ωB97M-V/SMD//B3LYP-D4 with no outer waters run on the aqueous conversion of [CoCl5(H2O)]²⁻ (octahedral, singlet) to [CoCl5(H2O)]²⁻ (octahedral, quintet) (remark: not checked against measurements; a closed shell was kept, though an open one is lower; a species may have a lower form) finished: standard Gibbs free energy change at 25 °C = 12.2 kJ mol⁻¹
r2SCAN-D4/SMD//B3LYP-D4 with no outer waters run on aqueous conversion of [TiO(CHO2)(OH)(H2O)3] (distorted octahedral, singlet, ligand bound by 1 carboxyl O) to [Ti(CH2O2)(OH)4] (trigonal bipyramidal, singlet, ligand bound by 1 carboxyl O, protonated at carboxyl O), balanced by liquid water; ligand, in any protonation state: formate (remark: not checked against measurements) finished: standard Gibbs free energy change at 25 °C = -1.6 kJ mol⁻¹